DFT results

Compound; Symmetry; System; Theory; Remark; Result
amorphous mixed oxide of indium, gallium and zinc in the atomic proportions 2:1:1; -; "O atom (bonded to 1 In and 2 Ga; 3.93 Å from the defect) at an O vacancy (charge 0; the missing O was bonded to 1 In, 1 Ga and 1 Zn; nearest metals Ga at 1.5 Å, In at 1.9 Å, Zn at 2.5 Å, Ga at 3.4 Å and Zn at 3.5 Å)"; HSE06 on r2SCAN geometries; "such values missed their lab check; a learned potential made the glass"; C_Q (e²qQ/h) of ¹⁷O 5.34 MHz
surface-fluorinated monoclinic HfO2(-111) (F coverage: 18.3 atoms/nm²); -; ligand transfer F* + SiCl4 → Cl* + SiFCl3, which hands Cl to a top Hf atom (originally bonded to 5 F and 3 O), A = 1.31 nm² per surface cell; transition-state theory on HSE06-D3(BJ)//r2SCAN+rVV10; "r2SCAN+rVV10 missed its lab check on barriers; the starting site has a lower form; the surface is metastable, as it has a lower form"; "log10 of the reaction rate per free site (s⁻¹) from the gas at 1 Torr and 150 °C -7.5; log10 of the reaction rate per free site (s⁻¹) from the gas at 1 Torr and 250 °C -5.9; log10 of the reaction rate per free site (s⁻¹) from the gas at 1 Torr and 350 °C -4.9; log10 of the rate constant (s⁻¹) from the adsorbed state at 150 °C -2.8; log10 of the rate constant (s⁻¹) from the adsorbed state at 250 °C -0.2; log10 of the rate constant (s⁻¹) from the adsorbed state at 350 °C 1.6"
amorphous SiO2 with 4.1 Si-CH3 groups/nm²; -; "C atom (in C6H10; bonded to 3 H and C; one of 2 alike) of reacted 3-hexyne (turned into C7H13 (with CH3 from the slab, on Si)), coverage 0.69 × 10¹⁴ cm⁻²"; PBEsol ΔSCF on r2SCAN+rVV10 geometries; "its lab check passed, but had no case like this; one small patch, and a learned potential made the glass; other products may be lower"; C 1s binding energy (referenced to the vacuum level of the adsorbate-free surface, calibrated to one measured line) 289.31 eV
gas-phase dissociative electron attachment e⁻ + Co(EtCp) → Co + EtCp⁻; -; -; ωB97M-V//ωB97X-D3(BJ); "not checked against measurements; unsure, as CCSD(T) disagrees"; reaction threshold energy from thermochemistry at 0 K 1.28 eV
grain-boundary Nb in bcc Mo, S3 (112)[1-10] symmetric tilt boundary; -; substitutional at a Mo site 1.4 Å from the GB plane, one solute per 0.73 nm²; r²SCAN; this method missed its lab check; solute binding energy relative to a substitutional site in bulk Mo, negative if bound 0.11 eV
gas-phase negative ion formation via e⁻ + TiCl2Br2 → TiClBr2⁻ + Cl; -; -; PBE0-D3(BJ)//ωB97X-D3(BJ); not checked against measurements; reaction threshold energy from thermochemistry at 0 K 1.60 eV
the gas-phase reaction Rh(C5Me5)(chd) → Rh(chd) + C5Me5; -; chd: 1,3-cyclohexadiene; a collision-limit estimate on PBE0-D3(BJ); "not checked against measurements; a structure keeps a stray imaginary mode"; "upper limit of log10 k∞ (k∞ in s⁻¹) at 200 °C -25.2; upper limit of log10 k∞ (k∞ in s⁻¹) at 300 °C -17.1; upper limit of log10 k∞ (k∞ in s⁻¹) at 400 °C -11.3"
Fe_In-H complex near the amorphous Al2O3/bixbyite In2O3(001) interface; -; 3.7 Å inside the bixbyite In2O3 layer, measured from interface 1; HSE; "one site in one model; this method missed its lab check"; Fermi-contact term A_iso for Fe-57, atom of highest spin density, q = 0 -28.1 MHz
a-In-Ga-O (cation ratio In:Ga = 3:1); -; "O atom (bonded to 1 In and 2 Ga; 3.42 Å from the defect) at an O vacancy holding two H (charge +2; as one H on metal and a hydroxyl; the missing O was bonded to 1 In and 2 Ga; nearest metals Ga at 1.7 Å, Ga at 2.2 Å, In at 2.4 Å, In at 3.2 Å and Ga at 3.4 Å)"; HSE06 on r2SCAN geometries; "such values missed their lab check; a learned potential made the glass; includes a lasting rearrangement of the glass"; C_Q (e²qQ/h) of ¹⁷O 6.28 MHz
La-substituted Al0.67Sc0.33N in the rocksalt structure (La cation-site fraction 4.17%); -; relaxed lattice parameters and positions (zero stress), one Al30Sc16La2N48 SQS, no configurational averaging; GGA-PBEsol; the same calculation in r2SCAN+rVV10 missed its lab check; energy referenced to the wurtzite polymorph 134.1 meV per formula unit
bare Ir(111); -; "reaction MoO2Cl* → MoO2* + Cl* (further dissociation; following MoO2Cl2 → MoO2Cl* + Cl*; the grafted Mo is bonded to three Ir of the surface), 1.02 nm² cell"; RPBE//r2SCAN+rVV10; not checked against measurements; "reaction energy ΔE 0.57 eV; reaction energy for forming the product at the most favorable site found 0.53 eV"
gaseous SiMe2(iPr); -; name: isopropyldimethylsilicon; r2SCAN-D4//ωB97X-D3(BJ); this method's mean absolute error is over its lab check's limit; adiabatic electron affinity (AEA) 0.83 eV
gaseous BiH2(NCO); -; -; PBE0-D3(BJ); -; "total dipole moment 4.12 D; HOMO level -7.81 eV; computed frontier orbital energy gap 6.07 eV; zero point energy 67.0 kJ/mol; S⦵(298 K) 329 J/(mol K); harmonic wavenumber of the most intense infrared absorption 2318 1/cm"
Ru(0001)-(2×2) with 0.25 ML of O in hcp sites; -; F atom (bonded to 3 Ru of the surface) of reacted NF3 (split into FN (on Ru) and 2 × F (on Ru)), coverage 0.99 × 10¹⁴ cm⁻²; r2SCAN+rVV10; other products may be lower; "shortest F–Ru bond length to the surface 2.20 Å; F-Ru bond length to surface (max) 2.23 Å; height above the topmost non-hydrogen atom of the adsorbate-free surface 0.5 Å"
P substituting for Al at the (112)[1-10] symmetric tilt grain boundary in θ-CuAl2; -; one solute atom per 0.83 nm²; RPBE; "not checked against measurements; the fracture surfaces are metastable"; solute-induced change in the work of separation per solute atom in the Rice-Wang model, lowest-energy site on either fracture surface (negative = embrittling) -1.22 eV
Zr-doped SnO2 (P42/mnm, 2.08% of Sn sites substituted, 5.7×10²⁰ cm⁻³); -; periodically repeated neutral dopants, lattice constants fixed at the undoped r2SCAN values, no SOC; TASK on r2SCAN geometries; not checked against measurements; "host-core-aligned shift of the valence band maximum (VBM) with doping -0.003 eV; remaining spectral weight at the top of the valence band 100 %; VBM weight on Zr 0.0 %; host-core-aligned shift of the conduction band minimum (CBM) with doping 0.092 eV; spectral weight P_Km(k) of the conduction band edge state 97 %; Zr share of the CB edge 0.2 %"
C2H2/TiSi2(021) adsorption system (C49 phase, Si outermost layer, axes ordered a < c < b); -; -; rev-vdW-DF2; -; "ΔZPE_ads 0.11 eV; q_ads (Bader) -1.55 e; Δφ on adsorption at 1.36 nm² per adsorbate -0.21 eV; highest adsorbate normal-mode frequency (harmonic approximation) 3000 1/cm"
ditantalum nitride (Ta2N); P-31m; H bound to the Ta vacancy, H coordination: 3 Ta + 1 N, incl. E_f of the Ta vacancy, μ_H from H2(g), μ_Ta from elemental Ta; r2SCAN+rVV10 on rescaled r2SCAN geometries; not checked against measurements; "solution energy without ZPE correction 2.16 eV; solution energy E_sol with r²SCAN ZPE 2.23 eV"
4H-silicon carbide; P63mc; Na interstitial, 4H host, orientation-averaged, defect in the +1 charge state, scattering by free electrons and holes omitted; PBEsol (partly with r2SCAN force constants) + T-matrix and Boltzmann transport; "the same calculation in r2SCAN missed its lab check on dopants that give free carriers; the defect's scattering is probably a little low; from a small supercell, whose images affect the defect strongly"; "defect concentration for a 10% reduction in lattice thermal conductivity at 300 K 1.5e+19 per cm³; defect concentration for a 50% reduction in lattice thermal conductivity at 300 K 2.8e+20 per cm³"
amorphous mixed oxide of indium, gallium and zinc in the atomic proportions 4:1:1; -; "O atom (bonded to 4 In; 2.74 Å from the defect) at an O vacancy holding one H (charge -1; as H on metal; the missing O was bonded to 3 In and 1 Ga; nearest metals In at 1.6 Å, In at 1.7 Å, In at 2.5 Å, In at 3.3 Å and In at 3.4 Å)"; r²SCAN; "not checked against measurements; a learned potential made the glass; it may ionize in a larger cell; metals trap two of the electrons, and in HSE06 such forms are almost never as stable as charge +1; without the cell's charged background, about 0.2 eV higher per unit of positive charge; with the core hole its sign may differ"; "initial-state contribution to the O 1s binding energy shift from the average over O atoms in the defect-free film 0.21 eV; initial-state oxygen 1s core-electron binding energy minus that of the same atom without the defect 0.39 eV"
gas-phase dissociation HfEtCl2⁻ → HfCl2⁻ + C2H5; -; -; ωB97M-V//ωB97X-D3(BJ); not checked against measurements; ΔE_diss(0 K) 2.58 eV
the gas-phase dissociative ionization e⁻ + MgH → Mg + H⁺ + 2 e⁻; -; -; PBE0-D3(BJ)//ωB97X-D3(BJ); not checked against measurements; reaction threshold energy from thermochemistry at 0 K 14.95 eV
bare Ru(0001) vs. a-SiO2 (4.1 OH/nm²); -; initial uptake of TiBr4 with no inhibitor, precursor partial pressure 10 Pa; transition-state theory on optB88-vdW//r2SCAN+rVV10 (no better than guessing on published processes); "r2SCAN+rVV10 missed its lab check on sticking probabilities; first steps on ideal surfaces, not a film's selectivity; one patch of a glass that a learned potential made; the reference surface relaxed to a lower form; the slab has a lower form; this approach missed its lab check on selectivity; uptake on Ru(0001) may be too high; uptake on SiO2 is rough"; "log10 of the relative uptake rate on Ru(0001) versus SiO2 at 250 °C 2.7; log10 of the relative uptake rate on Ru(0001) versus SiO2 at 400 °C 3.1; log10 of the relative uptake rate on Ru(0001) versus SiO2 at 550 °C 3.4"
gaseous AlMe3(PMe3); -; name: trimethyl(trimethylphosphine)aluminium; binary-encounter-Bethe (BEB) theory on Hartree-Fock orbitals with an ωB97M-V threshold; not checked against measurements; "total electron-impact ionization cross section at 10 eV 0.492 Å²; total electron-impact ionization cross section at 12 eV 1.60 Å²; total electron-impact ionization cross section at 15 eV 3.92 Å²; total electron-impact ionization cross section at 20 eV 9.64 Å²; total electron-impact ionization cross section at 30 eV 17.7 Å²; total electron-impact ionization cross section at 50 eV 23.9 Å²"